amorphous InGaZnO4 (cooled at 3 K/ps), Zn atom (bonded to 5 O; to 4 O without the defect; 3.73 Å from the defect) at interstitial H (charge -1; as a hydroxyl; nearest metals Ga at 2.4 Å, Zn at 2.5 Å, Zn at 2.6 Å, In at 2.7 Å and In at 2.8 Å) / DFT (r2SCAN) (remark: not checked against measurements; a learned potential made the glass; metals trap two of the electrons, and in HSE06 such forms are almost never as stable as charge +1; includes a lasting rearrangement of the glass; without the cell's charged background, about 0.2 eV higher per unit of positive charge; with the core hole its sign may differ) / Zn 1s binding energy shift in the initial-state approximation, relative to the Zn mean in the pristine film: -0.13 eV / ΔE_B(Zn 1s, initial state) with respect to the same site in the defect-free cell: 0.11 eV